Calculated properties

Au4In4Te3Se5 (P1); r2SCAN meta-GGA; harmonic average of the effective mass of holes over crystal directions 0.528 m0; excess enthalpy over a mechanical mixture of I-42m AuInTe2 and I-42m AuInSe2 2.664 meV per atom
YAgZrS4 (Imma); r2SCAN meta-GGA; harmonic average of the effective mass of holes over crystal directions 0.443 m0; median energy of optical excitations 4.727 eV
rhombohedral BaTiO3; HSE06 hybrid DFT (remark: doubtful); harmonic average of the effective mass of holes over crystal directions 1.746 m0
BaRhO6I (P312); DFT (PBEsol); harmonic average of the effective mass of holes over crystal directions 3.026 m0; G_VRH 39.02 GPa; polycrystalline Young's modulus (Hill) 103.5 GPa; elastic stiffness constant C11 192.2 GPa; elastic stiffness constant C12 105.0 GPa
Tl4C2SeS5 (C2); mBEEF (remark: doubtful); harmonic average of the effective mass of holes over crystal directions 1.477 m0
KAgC2 (P42/mmc); HSE06 hybrid DFT; harmonic average of the effective mass of holes over crystal directions 2.387 m0
RbLi2SbBr6 (R-3); r2SCAN meta-GGA; harmonic average of the effective mass of holes over crystal directions 2.742 m0
In2Al2PSb3 (Cmm2); TASK; harmonic average of the effective mass of holes over crystal directions 0.194 m0